At the transition-state theory on optB88-vdW//r2SCAN+rVV10 level, tetrakis(dimethylamido)hafnium adsorbed on a full inhibitor layer of 2,2,6,6-tetramethyl-3,5-heptanedione (enol) (bound by Hthd + NH2* → C11H19O2* + NH3; 1.7 per nm²), less one molecule per cell, on amorphous Si3N4 with 4.3×10¹⁴ cm⁻² NH2 and 4.3×10¹⁴ cm⁻² NH (1.16 nm² of surface per supercell) (remark: not checked against measurements; one patch of a glass that a learned potential made; the reference layer relaxed to a lower form; the slab has a lower form; with estimated vibrations) shows a kB T² d ln k_des/dT for molecular desorption at 250 °C of 1.25 eV, a log10 k_des (k_des in s⁻¹) for desorption of the intact molecule at 150 °C of 4.2, a log10 k_des (k_des in s⁻¹) for desorption of the intact molecule at 250 °C of 7.0 and a log10 k_des (k_des in s⁻¹) for desorption of the intact molecule at 350 °C of 9.0.
At the transition-state theory on optB88-vdW//r2SCAN+rVV10 level, trichloro(cyclopentadienyl)hafnium adsorbed on a full inhibitor layer of (dimethylamino)trimethylsilane (bound by SiMe3(NMe2) + H* → SiC3H9* + C2H7N; 2.5 per nm²) on amorphous HfO2 with 6.7 OH per nm² (1.19 nm² cell) (remark: not checked against measurements; one patch of a glass that a learned potential made; with estimated vibrations) shows a kB T² d ln k_des/dT for molecular desorption at 250 °C of 0.82 eV, a log10 k_des (k_des in s⁻¹) for desorption of the intact molecule at 150 °C of 8.0, a log10 k_des (k_des in s⁻¹) for desorption of the intact molecule at 250 °C of 9.8 and a log10 k_des (k_des in s⁻¹) for desorption of the intact molecule at 350 °C of 11.1.
At the transition-state theory on HSE06-D3(BJ)//r2SCAN+rVV10 level, phenol adsorbed on amorphous SiO2 film surface with an areal OH density of 4.1/nm² (1.45 nm² of surface per supercell) (remark: not checked against measurements; one patch of a glass that a learned potential made; the reference surface relaxed to a lower form; the slab has a lower form) shows a kB T² d ln k_des/dT for molecular desorption at 250 °C of 1.13 eV, a log10 k_des (k_des in s⁻¹) for desorption of the intact molecule at 150 °C of 4.7, a log10 k_des (k_des in s⁻¹) for desorption of the intact molecule at 250 °C of 7.2, a log10 k_des (k_des in s⁻¹) for desorption of the intact molecule at 350 °C of 9.0 and a log10 k_des (k_des in s⁻¹) for desorption of the intact molecule at 450 °C of 10.2.
According to transition-state theory on rev-vdW-DF2//r2SCAN+rVV10, MoCl5 adsorbed on a full inhibitor layer of 3-hexyne (bound by hexyne → C6H9* + ½ H2; 3.4 per nm²), less one molecule per cell, on clean (110) surface of tungsten (1.48 nm² of surface per supercell) (remark: not checked against measurements; with estimated vibrations) has a kB T² d ln k_des/dT for molecular desorption at 400 °C of 4.26 eV, a log10 k_des (k_des in s⁻¹) for desorption of the intact molecule at 250 °C of -22.4, a log10 k_des (k_des in s⁻¹) for desorption of the intact molecule at 400 °C of -13.3 and a log10 k_des (k_des in s⁻¹) for desorption of the intact molecule at 550 °C of -7.4.
At the transition-state theory on optB88-vdW//r2SCAN+rVV10 level, N,N-dimethylaniline adsorbed on clean (0001) surface of ruthenium (1.01 nm² of surface per supercell) (remark: not checked against measurements) shows a kB T² d ln k_des/dT for molecular desorption at 250 °C of 2.86 eV, a log10 k_des (k_des in s⁻¹) for desorption of the intact molecule at 150 °C of -14.1, a log10 k_des (k_des in s⁻¹) for desorption of the intact molecule at 250 °C of -7.5, a log10 k_des (k_des in s⁻¹) for desorption of the intact molecule at 350 °C of -3.1 and a log10 k_des (k_des in s⁻¹) for desorption of the intact molecule at 450 °C of 0.0.
At the transition-state theory on ωB97M-V//r2SCAN+rVV10 level, trimethylaluminium adsorbed on a full inhibitor layer of aniline (bound by aniline + OH* → C6H6N* + H2O; 4.5 per nm²), less one molecule per cell, on amorphous Al2O3 film surface with an areal OH density of 7.2/nm² (1.11 nm² of surface per supercell) (remark: not checked against measurements; one patch of a glass that a learned potential made; the slab has a lower form; with estimated vibrations) shows a kB T² d ln k_des/dT for molecular desorption at 250 °C of 0.99 eV, a log10 k_des (k_des in s⁻¹) for desorption of the intact molecule at 150 °C of 4.1, a log10 k_des (k_des in s⁻¹) for desorption of the intact molecule at 250 °C of 6.3 and a log10 k_des (k_des in s⁻¹) for desorption of the intact molecule at 350 °C of 7.9.
According to transition-state theory on optB88-vdW//r2SCAN+rVV10, MoCl5 adsorbed on a full inhibitor layer of butanal (bound by butanal → C4H7O* + ½ H2; 5.9 per nm²) on bare Mo(110) (1.54 nm² cell) (remark: not checked against measurements; each molecule is taken to wait as the bound ion; it binds more strongly between the inhibitors; the adsorbed precursor is ionized, so this holds only at about one per cell; with estimated vibrations) has a kB T² d ln k_des/dT for molecular desorption at 400 °C of 1.42 eV, a log10 k_des (k_des in s⁻¹) for desorption of the intact molecule at 250 °C of 3.1, a log10 k_des (k_des in s⁻¹) for desorption of the intact molecule at 400 °C of 6.2 and a log10 k_des (k_des in s⁻¹) for desorption of the intact molecule at 550 °C of 8.1.